DFT results

wurtzite AlN (P63mc), Ca on Al's site next to Si on Al's site, charge +1, spin 1/2, about C1 symmetry, nucleus: Al with 4 N at 1.86 to 1.90 Å, 1.9 Å from the atom with the most spin, the higher in isotropic coupling's size of 2 such by HSE06 hybrid DFT (remark: the isotropic part lacks core polarization) => isotropic hyperfine parameter a for ²⁷Al -28.4 MHz, ²⁷Al anisotropic hyperfine constant b (A∥ = a + 2b) 0.86 MHz
corundum (alumina), (C_{Al}–Mg_{Al}) defect complex, charge -1, spin 1/2, about C1 symmetry, nucleus: Al with 6 O at 1.83 to 2.08 Å, 3.14 Å from the atom with the most spin by PBEsol on HSE06 geometries (remark: the isotropic part lacks core polarization) => isotropic hyperfine parameter a for ²⁷Al 20.1 MHz, ²⁷Al anisotropic hyperfine constant b (A∥ = a + 2b) 1.59 MHz